Computed values

Task: estimate the rev-vdW-DF2 result for the reaction CH3CH(CH3)O* → CH3C(CH3)O* + H* on N/Ti-terminated TiN(100) (remark: not checked against measurements).
Answer: reaction energy with each species adsorbed separately 1.31 eV

Q: What does rev-vdW-DF2 give for cyclic CCCH2CH2CCHCH2CH adsorbed on the Ru(0001) surface (remark: this method missed its lab check)?
A: The reaction energy of formation from gaseous CH4 and gaseous H2 is 6.83 eV.

Q: What does a collision-limit estimate on CCSD(T)//PBE0-D3(BJ) give for the gas-phase reaction [InMeCl2]2 → 2 InMeCl2 (remark: not checked against measurements)?
A: The upper bound on log10(k∞/s⁻¹) at 200 °C is 3.7, the upper bound on log10(k∞/s⁻¹) at 300 °C is 6.3 and the upper bound on log10(k∞/s⁻¹) at 400 °C is 8.1.

Q: What does hybrid DFT (HSE06) give for N on O's site next to interstitial H in α-quartz SiO2 (P3221) (charge -1, spin 1/2, about C1 symmetry, nucleus: O with 2 Si at 1.59 to 1.66 Å, 2.58 Å from the atom with the most spin) (remark: this charge is never the stable one)?
A: The Np↑ − Np↓ in the atom's PAW sphere is 0.024 electrons.

Task: estimate the DFT (PBEsol) result for AlN (P63mc) (wurtzite structure, in uniaxial strain normal to (0001), lateral lattice held).
Answer: true stress at 15.9% elongation 39.6 GPa and true stress at 18% elongation 38.7 GPa

Q: What does r2SCAN+rVV10 on rev-vdW-DF2 geometries give for an ordered monolayer of the phosphonic acid C18H39O3P (R-PO(OH)2 → RPO3H* + ½ H2, R = octadecyl) on adsorbate-free Mo(110) surface (4.09 molecules/nm², 2 per cell) (remark: this kind of calculation missed its lab check; such changes were mostly too negative)?
A: The change in work function after coating (Δφ) is -2.08 eV.

Q: What does hybrid DFT (HSE06) give for P on O's site in B-Ta2O5 (C2/c) (on the 8f site with 2 Ta neighbours at a mean 1.92 Å) (remark: the host's gap is unsure; not checked against measurements)?
A: The trap level Et − Ev (5+/3+) is 3.24 eV, the trap depth Ec − Et (5+/3+) is 1.52 eV, the trap level Et − Ev (3+/-) is 3.80 eV and the trap depth Ec − Et (3+/-) is 0.96 eV.

Task: estimate the LC-ωPBE-D3(BJ)/SMD//B3LYP-D4 result for the aqueous cleavage of the Si-Ge bond of SiH2(GeH3)-GeH3 (a cluster model of SiGe) by HF (3 further explicit waters, etchant at 1 mol/L, associative path) (remark: this method missed its lab check; the change with temperature is unreliable; ωB97M-V's barriers for Ge and SiGe are far above those from measured etch rates).
Answer: log₁₀(k_TST/s⁻¹) per bond (80 °C, [etchant] = 1 M) -3.8

Q: What does ωB97M-V without VV10//ωB97X-D3(BJ) give for gaseous AlFCl (name: chlorofluoroaluminium)?
A: The permanent dipole moment is 1.87 D.

Task: estimate the B3LYP-D4/C-PCM with no outer waters result for [MoO2(OH)(H2O)3]⁺ dissolved in water (distorted octahedral structure, 2S + 1 = 1).
Answer: highest vibrational wavenumber in the harmonic approximation 3816 cm^-1

Task: estimate the rev-vdW-DF2 result for B in place of one Ni atom 4.2 Å below the Al/Ni-terminated NiAl(110) surface.
Answer: height of B relative to the top atomic plane of the clean surface -4.16 angstrom, displacement Δr of B from its nominal lattice site 0.01 angstrom, nearest B–Al separation 2.42 angstrom, nearest B–Ni separation 2.87 angstrom, QTAIM charge of B -1.78 e and Δr_max (host atoms) 0.07 angstrom

Task: estimate the DFT (r2SCAN) result for Al on Ga's site next to a vacancy of Ga in β-Ga2O3 (C2/m) (in the lowest form on its migration path) (remark: depends on the cell's size; a rival form or path lies close; not checked against measurements).
Answer: charge-state -3 relaxation volume, Fermi level pinned to the valence band edge 1.2 Å3 and relaxation volume (charge state -3, electron reservoir at the CBM) -20.4 Å3

Q: What does r2SCAN+rVV10//rev-vdW-DF2 give for Cp/NiSi(111) (Ni/Si-terminated) (slab area 1.16 × 10⁻¹⁴ cm² per cell) (remark: not checked against measurements)?
A: The E_form per adsorbate (mean, 0.9 nm⁻², reference states CH4(g), H2(g)) is 4.75 eV, the E_form per adsorbate (mean, 1.7 nm⁻², reference states CH4(g), H2(g)) is 4.80 eV, the E_form per adsorbate (mean, 2.6 nm⁻², reference states CH4(g), H2(g)) is 4.85 eV and the E_form per adsorbate (mean, 5.2 nm⁻², reference states CH4(g), H2(g)) is 6.33 eV.

Task: estimate the a collision-limit estimate on r2SCAN-D4//PBE0-D3(BJ) result for the gas-phase reaction As(OEt)3 → As(OEt)2 + OEt (remark: not checked against measurements).
Answer: upper bound on log10(k∞/s⁻¹) at 200 °C -13.0, upper bound on log10(k∞/s⁻¹) at 300 °C -7.1 and upper bound on log10(k∞/s⁻¹) at 400 °C -3.0

Task: estimate the DFT (r2SCAN) result for amorphous In-Zn oxide (In:Zn = 2:1) (remark: a learned potential made the glass; this method's gaps are too narrow, to judge by measurements; larger cells give narrower gaps).
Answer: calculated Eg including tail states 0.86 eV

Q: What does scalar-relativistic ωB97M-V give for a single gas-phase pair of neutral Na and Te atoms (lowest-lying state found, measured from the free-atom dissociation limit) (remark: not checked against measurements)?
A: The energy relative to the separated atoms at R = 1.3 Å is 28.12 eV, the energy relative to the separated atoms at R = 1.4 Å is 19.32 eV, the energy relative to the separated atoms at R = 1.5 Å is 13.35 eV, the energy relative to the separated atoms at R = 1.6 Å is 9.142 eV, the energy relative to the separated atoms at R = 1.8 Å is 3.832 eV and the energy relative to the separated atoms at R = 2 Å is 0.959 eV.